crystal, symmetry, theory, perceptual lightness L*, a*, yellowness (b*), chroma C*
La₃Pd₇As₄, C2/m, r2SCAN, 73, 2, -1, 2
YPdAl₃, P2₁/m, r2SCAN, 80, 0.00, 4, 4
AgGa₃Sn, P2₁/m, r2SCAN, 91, 1, 1, 1
U₂AsON, P3m1, r2SCAN, 66, -1, 0.00, 1
eta-carbide Mo₄Ni₂C, -, r2SCAN, 82, 1, 2, 3
AuSnTe₄, P2/m, r²SCAN+rVV10, 69, 3, 3, 4
Pd₂TiSb, P4/mmm, r2SCAN, 75, -2, -1, 2
TaVPd, P4/nmm, r2SCAN, 80, 0.00, 1, 1
Sc4CoIn3, P4/mmm, r2SCAN, 75, -1, -2, 2
Sr₂Ag₂Au, C2/m, r2SCAN, 80, -2, 0.00, 2
HfNiZn2, Cmcm, r2SCAN, 75, 4, 6, 7
Ba₃Pd₂Ga₃, Cmcm, r2SCAN, 76, 3, 3, 4
Hf₂GaN, R3̄m, r2SCAN, 79, 2, -1, 3
TaCoRh₂, P4/mmm, r2SCAN, 82, 0.00, -1, 1
Zr₂Ni₂Ga, P4/mbm, r2SCAN, 78, -2, 0.00, 2
ScCu₄Zn, F4̄3m, r2SCAN, 83, -1, 7, 7
V₈N, P4₂/mnm, r2SCAN, 78, 2, 0.00, 2
Cs4RbAu2H, C2/m, r2SCAN, 33, 20, 3, 21
ScTaB₄, Immm, r2SCAN, 78, 1, 4, 4
Zr₄SnC₂Bi, P6̄m2, r2SCAN, 76, -4, 4, 6
La₃CuGa₃Ge₂, P6̄2m, r2SCAN, 82, -1, 5, 5
Pt₃Ga₄, C2/m, r2SCAN, 78, 0.00, -2, 3
SrCu₂BSe₄, I4̄2m, r2SCAN, 48, 1, -12, 12
ordered Ca₂Mg₀.₅Zn₂.₅, P4/mmm, r2SCAN, 81, 2, -3, 4